| Formula | Space group | Case | Functional | Result |
|---|---|---|---|---|
| Ga3N2Sb | R32 | - | HSE06 | mean electron mass 0.53 electron masses |
| Pt-Pd-Mn compound Pt<sub>2</sub>PdMn<sub>3</sub> | P3m1, trigonal | AFM, alternating (11-20) planes | HSE06 | volume 15.6 Å³ per atom |
| Hg2Zn2S3Te | P4mm | - | r2SCAN | density 7.100 g/cm³; mean distance to the nearest neighbour 2.486 Å; lattice constant a 3.701 Å; lattice constant c 12.91 Å; mean distance from the Zn site to its first shell of neighbours 2.646 Å |
| Sc-Ir-Zn compound Sc<sub>2</sub>Ir<sub>2</sub>Zn | Immm, orthorhombic | - | SG4 | volume 17.3 Å³ per atom |